First-principles data

The recoil ejection of Br from the surface of aminated monoclinic HfO2(001), with 3.8 bridging NH2 and 3.8 bridging OH per nm², then modified (NH2 replaced by Br: 2.8 per nm²) (kick along the outward normal to the Br atom, which has 2 Br-Hf bonds to the surface and lies 0.15 Å below the highest atom, 1.06 nm² cell at 0 K) was studied in DFT-r2SCAN, where its mean length of its Br-Hf bonds to the surface (before the kick) equals 3.08 Å, its Bader charge of the kicked Br (before the kick) equals -0.67 e and its mean Bader charge of the Hf bonded to it (before the kick) equals 2.58 e.